First-principles data

Crystal, System, Method, Remark, Result
amorphous HfO2 MIM capacitor with Ru(0001) electrodes, Ru atom (bonded to 9 Ru at 2.54 to 2.75 Å and 1 Hf at 2.69 Å; in the electrode's outer plane) in a stack, LAK ΔSCF on r2SCAN geometries, "atoms' shifts narrowly missed their lab check; one small model of the interface; the stack has a lower, rebuilt form", "Ru 3d binding-energy shift from gaseous RuO4 (Fermi-level reference for the solid, vacuum-level reference for the gas) -15.76 eV; Ru 3d chemical shift from the mean binding energy in the electrode interior -0.52 eV"
Ru(0001)–amorphous SiO2–Ru(0001) junction with O added at an areal density of 1.1 nm⁻², Ru atom (bonded to 11 Ru at 2.55 to 2.75 Å; 2.6 Å from the defect's centre; 2.1 Å into the electrode from the electrode's outer plane) at a Ru vacancy (4.2 Å into the electrode from the electrode's outer plane) in a stack, r2SCAN ΔSCF, atoms' shifts narrowly missed their lab check; one small model of the interface, "Ru 3d binding-energy shift from gaseous RuO4 (Fermi-level reference for the solid, vacuum-level reference for the gas) -15.19 eV; EB(Ru 3d) − mean EB(Ru 3d, defect-free electrode interior) -0.07 eV"